Calculated properties

Within r2SCAN+rVV10, a lithium-for-germanium substitution in GeO8Zr3 [I-42m] (1 in every 4 substituted) is found to have a substitution energy E_sub of 7.34 eV.
Within DFT (LDA), an arsenic-for-selenium substitution (4-fold site) in dilanthanum triselenide [P21/m] (1 in every 24 substituted) (remark: doubtful: it includes the strain energy of another functional's geometry) is found to have a substitution energy E_sub of 2.45 eV.
A selenium substitutional in tellurium [Pm-3m] (1 in every 64 substituted) was studied in PET-OMAD-S (machine-learned potential), where its substitution energy E_sub equals 0.07 eV.
A sulfur-for-tellurium substitution (next to 3 Sb) in a sheet of SbScSe2Te (1 in every 6 substituted) was studied in PET-MAD-S 1.6 (machine-learned potential), where its substitution energy E_sub equals -0.22 eV.